- transition state in the aqueous cleavage of the Ge-Se bond of GeH2(OH)-SeGeH3 (a cluster model of GeSe) by HBr, 3 further explicit waters, etchant at 1 mol/L, its parts already together, direct path with no adduct; at this point: Ge-Br forms and Ge-Se breaks: ωB97M-V/SMD//B3LYP-D4 (remark: the vibrations don't confirm a saddle) Wiberg index of the scissile Ge–Se bond to the leaving group 0.14, q$_{IAO}$(central Ge) 0.91 e, intrinsic atomic orbital (IAO) charge of the departing selenium -0.83 e, WBI of the forming Ge–Br bond 0.83